Calculated properties

| Crystal | Symmetry | Case | measured | Theory | Remark | Result |
|---|---|---|---|---|---|---|
| Na₉W₃SbS₁₆ | P-4, No. 81 | - | - | DFT-r2SCAN | - | magnetic moment per atom 0.0 μB/atom |
| intermetallic Nb₅Co | Cmmm, No. 65 | (100) facet, without spin polarization | - | DFT-r2SCAN | - | work function Φ 4.5 eV |
| CuV2O6 | Cmmm | - | - | DFT-HSE06 | - | cell volume per atom 15 Å^3/atom |
| Ta₃B₂ (tantalum boride) | P4/mbm, No. 127 | - | - | DFT-r2SCAN | - | shear modulus 199 GPa; elastic modulus 481 GPa |
| monoclinic Ba₂TiO₄ | - | element: O, temperature: 1200, vacancies: 2 | - | PET-MAD corrected by r2SCAN+U, by classical dynamics | an upper limit | log₁₀ of the oxygen self-diffusion coefficient (or its upper limit) from molecular dynamics with a DFT-corrected interatomic potential at 1200 K with 2% of O sites vacant -7.69 cm²/s; base-10 logarithm of the partial ionic conductivity of oxygen at 1200 K with 2% of O sites unoccupied (value or upper bound) -2.55 log₁₀ of S/cm |
| Ba₂Cu₃O₅ (barium copper oxide) | Cmmm, No. 65 | - | - | r2SCAN+U | - | cell volume per atom 15 Å^3/atom |
| Cr3N4 | P-3m1 | - | - | DFT-r2SCAN | - | ΔH_f -0.5 eV/atom |
| CdSnAs₂ (cadmium tin arsenide) | Pbam, No. 55 | - | - | DFT-PBEsol | - | cell volume per atom 29 Å^3/atom |
| KEuCo₄P₄ (potassium europium cobalt phosphide) | Cmmm, No. 65 | - | - | DFT-r2SCAN | - | ΔH_f -0.7 eV/atom |
| Ca₃In₂Te₄ (calcium indium telluride) | P-3m1, No. 164 | (0001) facet | - | DFT-r2SCAN | - | E_vac − E_VBM 4.7 eV |
| SnGe₃ (tin germanide) | I-42d, No. 122 | - | - | DFT-HSE06 | - | ΔH_f 0.0 eV/atom |
| intermetallic Sr₂Pt₂Al | P3₁21, No. 152 | - | - | DFT-r2SCAN | - | ρ 8.25 g/cc; decomposition energy (negative if stable) 15 meV/atom; atomisation energy per atom 4.66 eV/atom; DOS at E_F 0.61 per eV per atom |
| InTi₇NbSi₁₅O₄₈ | P1, No. 1 | - | - | r2SCANh | - | ΔH_f -3.0 eV/atom |
| PtW2N3 | P-6m2 | - | - | DFT-r2SCAN | - | cell volume per atom 11 Å^3/atom |
| WReSi₄ (tungsten rhenium silicide) | Cmmm, No. 65 | - | - | DFT-r2SCAN | - | bulk modulus 238 GPa |
| Ca7Zn16SiSb16 | C2/m | (100) surface | - | DFT-r2SCAN | - | surface energy γ 0.3 J m⁻² |
| Mg₃GeN | Pm-3m, No. 221 | - | - | DFT-r2SCAN | - | shear modulus 49 GPa; elastic modulus 125 GPa |
| Hg10GeTcSe4S8 | Pc | - | - | r2SCAN+rVV10 | - | cell volume per atom 26 Å^3/atom |
| BaLaCuTiO₆ | P4/mmm, No. 123 | - | - | r2SCANh | - | computed electronic band gap 0.8 eV |
| NdPbGe (neodymium lead germanide) | Cmcm, No. 63 | (150) facet | - | DFT-r2SCAN | - | work function Φ 3.6 eV |
| Ti13Se12S14 | P-3m1 | (0001) surface | - | r2SCAN+rVV10 | - | work function Φ 6.2 eV |
| Na₃LiF₄ (sodium lithium fluoride) | Pm-3m, No. 221 | - | - | HSEsol | - | magnetic moment per atom 0.0 μB/atom |
| AgTaO₃ (silver tantalum oxide) | R-3c, No. 167 | (10-14) facet | - | r2SCAN+rVV10 | - | surface energy γ 1.3 J m⁻² |
| Lu4Rh7Ge6 | Im-3m | - | - | DFT-r2SCAN | - | bulk modulus 156 GPa |
| CuZn₂AlTe₄ (copper zinc aluminum telluride) | I-42m, No. 121 | - | - | r2SCAN+rVV10 | - | cell volume per atom 28 Å^3/atom |
| Pt31GeS32 | Imm2 | - | - | r2SCANh | - | computed band gap in the presence of spin-orbit coupling 0.96 eV; decomposition energy (negative if stable) 17 meV/atom |
| Sr2SiO4 | Pnma | - | formation enthalpy = -2270.5 kJ/mol (298 K) | DFT-HSE06 | - | ΔH_f -3.1 eV/atom |
| Gd₂LuMg₂Si₃O₁₁N | I-4, No. 82 | - | - | DFT-HSE06 | - | computed electronic band gap 3.8 eV |
| Zr₄C₃As | P6₃/mmc, No. 194 | - | - | DFT-PBEsol | - | shear modulus 125 GPa; elastic modulus 310 GPa |
| HfTaRu2 | Fm-3m | - | - | DFT-r2SCAN | - | ΔH_f -0.6 eV/atom |
| Pd2S3 | Pmmn | neutral S vacancy, S-rich | - | r2SCAN+rVV10 | - | formation energy 1.7 eV |
| intermetallic HfNi₄Cu | F-43m, No. 216 | - | - | DFT-r2SCAN | - | magnetic moment per atom 0.0 μB/atom |